Simulation summary

At the r2SCAN on r2SCAN+rVV10 geometries level, a C atom (in a molecule with no bond to the surface; bonded to H and 2 C; one of 3 alike) of intact adsorbed Ir(acac)3 on hydroxylated α-Al₂O₃(0001) surface with 15.3 bridging OH groups per nm² (surface coverage 0.73 nm⁻²) shows a ground-state q_Bader(C) of -0.01 e, a q_Bader(C) with the core hole (hole charge included) of -1.27 e and a change in adsorbate Bader electron population from the ground state to the core-hole state (overestimates electron transfer) of 0.05.
At the r2SCAN-D4/SMD//B3LYP-D4 level, the attack of F⁻(aq) that cleaves the In–O linkage in In(OH)₂(H₂O)–OSi(OH)₃ (a molecular model of indium silicate) (3 extra explicit H2O, [etchant] = 1 M, incoming ligand coordinates to the metal first) (remark: this method missed its lab check; includes the metal's uptake of water; the metal may hold too few waters; forms with a further bridge, which can be much lower, were left out) shows a Gibbs free energy of association of the separated reactants into the reactant complex at 25 °C of -36.6 kJ/mol, a ΔG_TS1 relative to the sum of the isolated reactants (In–F bond making, T = 25 °C) of -23.4 kJ/mol, a ΔG(separated reactants → TS2) at 25 °C with 2 H transfers in TS2 of -32.2 kJ/mol and a ΔG(separated reactants → In-O cleavage TS3) at 25 °C of -22.3 kJ/mol.
At the r2SCAN ΔSCF level, an O atom (of a hydroxyl; neighbours In at 2.21 Å (which has 6 O), In at 2.25 Å (6 O), In at 2.30 Å (6 O); H at 1.018 Å; 1.02 Å from the defect) at interstitial H (charge +1; as a hydroxyl; nearest metals In at 2.5 Å, In at 2.6 Å, In at 2.6 Å, In at 2.7 Å and Ga at 2.8 Å) in non-crystalline In–Ga–Zn oxide with [In]:[Ga]:[Zn] = 4:1:1 (remark: a learned potential made the glass; without the cell's charged background, about 0.2 eV higher per unit of positive charge) shows a core-electron binding energy shift ΔCEBE of O 1s from the O mean in the defect-free film of 1.55 eV.
According to TASK, O_i point defect near the SiO₂-on-Si₃N₄ interface (z = 0.5 Å into a-SiO₂ (z = 0 at interface 2), nearest bonded atoms 2 Si at q = +2 and 2 Si at q = -2) (remark: one site in one model; includes a wider rearrangement of the stack; its depth differs with its charge; the same calculation in HSE06 missed its lab check) has a (0/-2) charge transition level above the a-Si₃N₄ VBM of 0.81 eV.
At the DD-RSH-CAM level, Zn on Zr's site in ZrO2 (Pca21) shows a Zn–O nearest-neighbour bond length for charge +2 of 1.96 Å, a Zn displacement from the ideal lattice site, charge state +2 of 0.42 Å, a Zn–O nearest-neighbour bond length for charge 0 of 1.95 Å, a Zn displacement from the ideal lattice site, charge state 0 of 0.32 Å, a Zn–O nearest-neighbour bond length for charge -2 of 2.02 Å and a Zn displacement from the ideal lattice site, charge state -2 of 0.21 Å.
At the r2SCAN meta-GGA level, an O atom (bonded to 3 Ga; 2.67 Å from the defect) (the higher in shift of 2 such) at an O vacancy holding two H (charge +2; as one H on metal and a hydroxyl; the missing O was bonded to 3 Ga; nearest metals Ga at 1.8 Å, Ga at 1.8 Å, Ga at 2.5 Å, Ga at 3.3 Å and Ga at 3.4 Å) in amorphous Ga-Zn mixed oxide with a molar Ga-to-Zn ratio of 5:1 (remark: not checked against measurements; a learned potential made the glass; without the cell's charged background, about 0.2 eV higher per unit of positive charge; with the core hole its sign may differ) shows an initial-state ΔBE(O 1s) vs. the O mean in the defect-free film of 0.47 eV and an O 1s binding energy shift in the initial-state approximation, relative to the same atom without the defect of 0.46 eV.
According to LDA on r2SCAN+rVV10 geometries, an isolated slab with 6 metal-atom layers built from bulk P42/nmc ZrO₂ in the (101) orientation (indexed on a 3.6 × 3.6 × 5.2 Å cell, with 2 H2O taken up on each face, doped with 1 Si for Zr per 45 Å² cell, dopants in the second cation layer) (remark: not checked against measurements; sensitive to the arrangement of H) has a doping-induced shift of the dopant-side vacuum level relative to the far-side vacuum level of 0.29 eV.
According to LC-ωPBE-D3(BJ)/SMD//B3LYP-D4, the breaking of the Sn-O bond in a cluster model of SnO₂, Sn(OH)F₂-OSn(OH)₃, on reaction with HF₂⁻ in the aqueous phase (3 extra explicit H2O, [etchant] = 1 M, incoming ligand coordinates to the metal first) (remark: this method missed its lab check; the change with temperature is unreliable; the metal has fewer neighbors than in many solids, so may react far more easily than its film; the metal may hold too few waters; ωB97M-V's barriers on metals are below measured ones; forms with a further bridge, which can be much lower, were left out) has a log10 of the per-bond transition state theory rate in s⁻¹ at 80 °C in 1 M etchant of 0.2.
At the HSE06 on r2SCAN geometries level, an In atom (bonded to 5 O and 1 H; to 6 O without the defect; 1.93 Å from the defect) at interstitial H (charge -1; as H on metal; nearest metals Ga at 1.7 Å, In at 1.9 Å, Ga at 3.0 Å, Ga at 3.3 Å and In at 3.3 Å) in amorphous In-Ga mixed oxide with a molar In-to-Ga ratio of 1:2 (remark: such values missed their lab check, which had only other elements; a learned potential made the glass; usually not the lowest form at this charge) shows a quadrupole coupling constant C_Q of ¹¹⁵In of -241 MHz.
At the HSE06-D3(BJ)//r2SCAN+rVV10 level, the ligand transfer F* + CCl4 → Cl* + CFCl3, which hands Cl to a top Hf atom (originally bonded to 6 F) on HfF₄ (100) surface (periodic surface cell, 1.52 nm² in area) (remark: r2SCAN+rVV10 missed its lab check on barriers; a more strongly bound state lies off this path) shows a max_(i<j) (Ej − Ei) along the reaction path, including desorption of 0.46 eV.
According to DD-RSH-CAM, Nb incorporated on the Al sublattice (Nb_Al) in ordered AlSb₀.₁₂₅As₀.₈₇₅ (F-43m) (ordered alloy, 16e site, CN = 4 (As), mean bond 2.48 Å) has a most positive thermodynamically stable charge state of 1 e and a lowest stable defect charge state of 0.00 e.
According to ωB97M-V//ωB97X-D3(BJ) (ωB97X-V for some structures), the gas-phase reaction Ru(cymene) + C6H5OH → RuH(OC6H5)(cymene) (second reactant: a molecular model of a phenolic hydroxyl; surface modeled: an oxidised carbon mask, or a resist; cymene: p-cymene) (remark: another of the model's groups binds in the highest saddle, which may lie too low) has an Eckart tunnelling correction κ at 100 °C for the highest transition state in the singlet channel of 1, an Eckart tunnelling correction κ at 200 °C for the highest transition state in the singlet channel of 1, an Eckart tunnelling correction κ at 300 °C for the highest transition state in the singlet channel of 1 and an Eckart tunnelling correction κ at 400 °C for the highest transition state in the singlet channel of 1.
At the HISS + transition-state theory with r2SCAN prefactors level, F interstitial in amorphous In-Zn-O (In:Zn = 1:2) (averaged across sites) (remark: a learned potential made the glass; not checked against measurements; a lower hop is often missed; one hop doesn't show how mobile it is) shows a log10 of the F hopping rate in s⁻¹ over the lowest barrier, charge state -1, at 100 °C of -0.6, a log10 of the F hopping rate in s⁻¹ over the lowest barrier, charge state -1, at 250 °C of 3.3 and a log10 of the F hopping rate in s⁻¹ over the lowest barrier, charge state -1, at 400 °C of 5.4.
According to HSE06 on r2SCAN geometries, an O atom (bonded to 1 In and 3 Zn; 3.16 Å from the defect) at an O vacancy holding two H (charge 0; as one H on metal and a hydroxyl; the missing O was bonded to 2 In and 1 Ga; nearest metals Ga at 1.9 Å, In at 2.3 Å, In at 2.5 Å, Zn at 3.2 Å and Zn at 3.8 Å) in non-crystalline In–Ga–Zn oxide with [In]:[Ga]:[Zn] = 5:1:6 (remark: such values missed their lab check; a learned potential made the glass; it may ionize in a larger cell) has a ¹⁷O C_Q of -3.11 MHz.
At the LAK on r2SCAN geometries level, a Zn atom (bonded to 4 O; 3.19 Å from the defect) at an O vacancy (charge +2; the missing O was bonded to 1 Ga and 3 Zn; nearest metals Zn at 1.8 Å, Zn at 2.1 Å, Zn at 2.3 Å, Ga at 2.5 Å and Zn at 3.2 Å) in amorphous Ga-Zn oxide (Ga:Zn = 1:5) (remark: such values missed their lab check; a learned potential made the glass) shows a zinc-67 quadrupolar coupling C_Q of 36.5 MHz.
According to r2SCAN meta-GGA, Ni incorporated on the Si sublattice (Ni_Si) in hafnon (HfSiO₄) (remark: a lower state may be missing) has an unpaired-electron count n_unp at a net charge of -3 of 1, an unpaired-electron count n_unp at a net charge of -4 of 0.0 and a local magnetic moment on the Ni atom in charge state -3, within its PAW sphere of 0.94 Bohr magnetons.